DFT results

formula  space group  system  functional  result
orthorhombic Al3GaP4  Pmm2, no. 25  -0.75% biaxial epitaxial strain on (100), i.e. {110} referred to the cubic parent cell  DFT-PBEsol  lattice parameter a 3.885 Å; unit-cell parameter b 7.673 Å; c 5.415 Å
tetragonal AgCa3Mg2  P4/mmm, no. 123  -  DFT (r2SCAN)  lattice parameter a 3.824 Å; c 11.92 Å; crystallographic density D_x 2.637 g/cc; mean nearest-neighbour distance 3.316 Å; shortest interatomic contact 3.234 Å